Simulation summary

gas-phase dissociation In(dmae) → In + dmae, dmae: 2-dimethylaminoethoxo
functional: r2SCAN-D4//ωB97X-D3(BJ)
remark: not checked against measurements
bond dissociation energy at 0 K: 3.54 eV